Cs4RuO4 (I4/m), S substituting for O, 1 in 16 / BEEF-vdW (remark: not the ground state) / total spin magnetic moment of the cell: 8 Bohr magnetons / max. atomic spin moment m$_s$: 1.307 Bohr magnetons
6H-zinc monosulfide, Pd on the Zn site ($\mathrm{Pd_{Zn}}$) (site 3 of 3), 1 in 18 / MVS / total spin magnetic moment of the cell: 2 Bohr magnetons / max. atomic spin moment m$_s$: 1.044 Bohr magnetons
K$_2$NaCrF$_6$ (Fm-3m, no. 225), neutral F interstitial ($\mathrm{F_{i}}$), 30-atom cell / PBEsol+U / total spin magnetic moment of the cell: 8 Bohr magnetons / max. atomic spin moment m$_s$: 2.781 Bohr magnetons
Mg$_4$Zn$_3$O$_7$ (I4/mmm, no. 139), Ag on the Zn site ($\mathrm{Ag_{Zn}}$) (site 2 of 2), 6.67% Ag / r2SCAN+D3(BJ)-ATM / total spin magnetic moment of the cell: 1 Bohr magnetons / max. atomic spin moment m$_s$: 0.413 Bohr magnetons